With rev-vdW-DF2//r2SCAN+rVV10, we obtain for the reaction O-H* + SnCl4 → O-SnCl3* + HCl (first ligand exchange) on α-cristobalite SiO2(101) with a single-silanol density of 4.9 nm⁻² (lateral cell size 1.63 nm²) (remark: not checked against measurements) a reactant adsorption energy (negative if bound) of -0.55 eV, a ΔE_rxn (separated reactants → separated products) of 0.37 eV, a ΔE_rxn (separated reactants → separated products, best site found) of 0.28 eV, an energy of the adsorbed products relative to the separated reactants, prior to desorption of -0.01 eV and an E_des of the gas-phase product of 0.38 eV.

With DD-PBE0 on HSE06 geometries, we obtain for C on O's site next to Ti on Hf's site in monoclinic HfO2 [P21/c] (charge +1, spin 1/2, on the O site with 3 Hf at a mean 2.08 Å, about C1 symmetry, nucleus: Ti with 1 C at 1.96 Å and 6 O at 1.99 to 2.23 Å, part of the defect, 1.96 Å from the atom with the most spin) (remark: transition-metal guests' couplings missed their lab check; this charge is never the stable one; much of the isotropic part may be the PAW potential's error; the orbital term is left out, and may be large) an A_iso(⁴⁷Ti) of 2.53 MHz.